DFT results

formula, space group, method, volume [A^3/atom]
FeNiSiV, "I-4m2, No. 119", PET-OMat-S (machine-learned potential), 11.4